Calculated properties

Calculations on the (301) surface of Rb8Na16TaSb7Se32 (I-42m) with r²SCAN (remark: perhaps lowered by a distortion) yield a γ_surf of 0.30 J m⁻². Calculations on TaP2 (C2/m) with r²SCAN yield a total magnetic moment per atom of 0.00 μ_B/atom. Calculations on the (20-1) facet of Hf2NiGa3 (Cm) with r²SCAN yield a r2SCAN energy change on adsorption of CO without dissociation of -2.20 eV. With r²SCAN, we obtain for the (110) facet of Ag3TaTe4 (P-43m) a γ_surf of 0.37 J m⁻². With the study of a defect (r²SCAN, along one configuration coordinate), we obtain for a P-on-N antisite defect in Zn2GaPN4 (I-4) a FWHM of the defect emission band at 300 K of 0.42 eV and a HR factor of the defect of 5.1. With HSE, we obtain for MgCdTe2 (R3m) a computed direct gap Eg^dir of 2.22 eV and a computed fundamental gap including spin–orbit effects of 1.93 eV. With r²SCAN, we obtain for the (310) facet of A15 Ta3Sb a workfunction of 3.99 eV. With the study of a defect (r²SCAN, against HSE06's band edges), we obtain for Cu at the Sr position in BaSr2O3 (P-3m1) a defect formation energy for a midgap Fermi level, minimized over the allowed atomic chemical potentials of 1.89 eV and a defect formation energy at mid-gap on the lowest-energy site under the most favorable growth conditions of 1.89 eV. Calculations on Sr2CrZrO6 (I4/m) with HSE yield a V/N of 12.4 Å^3/atom. Calculations on the (102) facet of TlAs (P4/nmm) with r²SCAN+rVV10 yield a workfunction of 4.52 eV. With r²SCAN, we obtain for NiZn4 (I4/m) a formation energy of -0.14 eV per atom. With r²SCAN, we obtain for a neutral missing Zn atom in Zn2GaO2N (Cmc21) a vacancy-induced change in total magnetic moment of 1.31 μ_B. Calculations on La12Ag3MgGe4S28 (P3) with r²SCANh yield a formation energy of -1.83 eV per atom. Calculations on Mg3Ag4 (I4/mmm) with r²SCAN yield a volumetric mass density of 6.69 g/cm^3, an E_hull (compound itself excluded from the hull) of 9 meV/atom, a cohesive energy Ec of 2.55 eV per atom and a density of states at the Fermi level of 0.27 per eV per atom. With r²SCAN+rVV10, we obtain for NaGaP (C2/m) a volumetric mass density of 3.43 g/cm^3, an E_hull (compound itself excluded from the hull) of 29 meV/atom and a cohesive energy Ec of 3.03 eV per atom. Calculations on the (110) facet of Hf3SiO8 (P-43m) with r²SCAN yield a γ_surf of 2.05 J m⁻². With r²SCAN+rVV10, we obtain for Ba3Au4Sb4 (Immm) a V/N of 27.4 Å^3/atom. With r²SCAN, we obtain for MgAg3Sn (Cmcm) a formation energy of -0.06 eV per atom. With HSE06+D3, we obtain for hafnium trisulfide (P21/m) a total magnetic moment per atom of 0.00 μ_B/atom. With r²SCAN, we obtain for the (010) facet of CuCdGaSe3 (Cm) an ionisation energy of 5.22 eV. Calculations on Ce4Ni3Pt (Pmm2) with r²SCAN yield a computed Eg of 0.00 eV. With GGA-PBEsol, we obtain for the (110) surface of Ti3B2 (P4/mbm) a workfunction of 3.42 eV. With r²SCAN+rVV10, we obtain for a neutral missing Te atom in Ca5Sb2Te2 (Cmce) a vacancy-induced change in total magnetic moment of 0.00 μ_B. With r²SCAN+rVV10, we obtain for strontium zinc oxide (Pnma) an elongation ratio of the Wulff shape of 1.02, a particle flatness (Wulff model) of 1.022, a largest {hkl} Wulff area fraction of 38 %, a Wulff-averaged surface energy of 1.12 J m⁻², a formation energy ΔEf for a 5 nm crystallite of -2.253 eV per atom and a sphericity (Wulff construction) of 0.91.